- InGaZnO<sub>4</sub> (amorphous, quench rate = 3 K/ps), O atom (bonded to 1 Ga and 2 Zn; 3.26 Å from the defect) at an O vacancy (charge +2; the missing O was bonded to 2 In, 1 Ga and 1 Zn; nearest metals In at 2.4 Å, In at 2.5 Å, Zn at 2.5 Å, Ga at 2.9 Å and Ga at 3.4 Å): r²SCAN (remark: not checked against measurements; a learned potential made the glass; without the cell's charged background, about 0.2 eV higher per unit of positive charge; with the core hole its sign may differ) initial-state oxygen 1s core-electron binding energy minus its mean value in the film without defects -0.50 eV, initial-state O 1s core-level binding energy shift relative to the same atom in the defect-free structure -0.34 eV
- gallium zinc oxide (amorphous, 5 Ga per 1 Zn), O atom (bonded to 3 Ga and 1 Zn; 2.67 Å from the defect) at an O vacancy holding one H (charge -1; as H on metal; the missing O was bonded to 3 Ga; nearest metals Ga at 1.5 Å, Ga at 1.7 Å, Ga at 2.1 Å, Ga at 3.2 Å and Ga at 3.4 Å): r²SCAN (remark: not checked against measurements; a learned potential made the glass; metals trap two of the electrons, and in HSE06 such forms are almost never as stable as charge +1; without the cell's charged background, about 0.2 eV higher per unit of positive charge; with the core hole its sign may differ) initial-state oxygen 1s core-electron binding energy minus its mean value in the film without defects -0.31 eV, initial-state O 1s core-level binding energy shift relative to the same atom in the defect-free structure -0.22 eV
- non-crystalline In–Ga–Zn oxide with [In]:[Ga]:[Zn] = 2:1:1, O atom (bonded to 2 In and 1 Ga; 2.49 Å from the defect) at interstitial H (charge -1; as H on metal; nearest metals Zn at 1.7 Å, Zn at 1.8 Å, In at 2.1 Å, In at 3.1 Å and In at 3.3 Å): r²SCAN (remark: not checked against measurements; a learned potential made the glass; usually not the lowest form at this charge; without the cell's charged background, about 0.2 eV higher per unit of positive charge; with the core hole its sign may differ) initial-state oxygen 1s core-electron binding energy minus its mean value in the film without defects -0.71 eV, initial-state O 1s core-level binding energy shift relative to the same atom in the defect-free structure -0.08 eV
- indium gallium oxide (amorphous, 1 In per 5 Ga), O atom (bonded to 1 In and 2 Ga; 3.70 Å from the defect) at an O vacancy holding one H (charge +1; as H on metal; the missing O was bonded to 1 In and 3 Ga; nearest metals Ga at 2.0 Å, In at 2.3 Å, Ga at 2.4 Å, Ga at 2.9 Å and In at 3.6 Å): r²SCAN (remark: not checked against measurements; a learned potential made the glass; without the cell's charged background, about 0.2 eV higher per unit of positive charge; with the core hole its sign may differ) initial-state oxygen 1s core-electron binding energy minus its mean value in the film without defects 0.64 eV, initial-state O 1s core-level binding energy shift relative to the same atom in the defect-free structure 0.02 eV
- indium zinc oxide (amorphous, 2 In per 1 Zn), O atom (bonded to 3 In and 1 Zn; 3.30 Å from the defect) at an O vacancy holding two H (charge +2; as one H on metal and a hydroxyl; the missing O was bonded to 4 In; nearest metals In at 2.1 Å, In at 2.2 Å, In at 2.7 Å, In at 3.1 Å and In at 3.5 Å): r²SCAN (remark: not checked against measurements; a learned potential made the glass; without the cell's charged background, about 0.2 eV higher per unit of positive charge; with the core hole its sign may differ) initial-state oxygen 1s core-electron binding energy minus its mean value in the film without defects 0.09 eV, initial-state O 1s core-level binding energy shift relative to the same atom in the defect-free structure 0.27 eV
- non-crystalline In–Ga–Zn oxide with [In]:[Ga]:[Zn] = 1:2:1, O atom (bonded to 1 In, 1 Ga and 1 Zn; 2.66 Å from the defect) at an O vacancy holding one H (charge +1; as H on metal; the missing O was bonded to 3 In and 1 Ga; nearest metals In at 1.9 Å, In at 2.5 Å, In at 2.6 Å, Ga at 2.7 Å and Zn at 3.0 Å): r²SCAN (remark: not checked against measurements; a learned potential made the glass; includes a lasting rearrangement of the glass; without the cell's charged background, about 0.2 eV higher per unit of positive charge; with the core hole its sign may differ) initial-state oxygen 1s core-electron binding energy minus its mean value in the film without defects 0.08 eV, initial-state O 1s core-level binding energy shift relative to the same atom in the defect-free structure 0.47 eV
- amorphous In-Ga-Zn oxide (In:Ga:Zn = 3:2:1), O atom (bonded to 2 In and 1 Ga; to 2 In, 1 Ga and 1 Zn without the defect; 2.47 Å from the defect) at an O vacancy holding one H (charge -1; as H on metal; the missing O was bonded to 3 In and 1 Ga; nearest metals Ga at 2.0 Å, In at 2.3 Å, In at 2.3 Å, In at 2.8 Å and Zn at 3.5 Å): r²SCAN (remark: not checked against measurements; a learned potential made the glass; it may ionize in a larger cell; metals trap two of the electrons, and in HSE06 such forms are almost never as stable as charge +1; includes a lasting rearrangement of the glass; without the cell's charged background, about 0.2 eV higher per unit of positive charge; with the core hole its sign may differ) initial-state oxygen 1s core-electron binding energy minus its mean value in the film without defects -0.58 eV, initial-state O 1s core-level binding energy shift relative to the same atom in the defect-free structure -0.20 eV
- indium zinc oxide (amorphous, 1 In per 2 Zn), O atom (neighbours Zn at 1.91 Å (which has 4 O), Zn at 1.94 Å (4 O), Zn at 1.97 Å (4 O), Zn at 2.01 Å (4 O)), undefected host, quenched structure no. 2: r²SCAN (remark: not checked against measurements; a learned potential made the glass) initial-state oxygen 1s core-electron binding energy minus its mean value in the film without defects 0.12 eV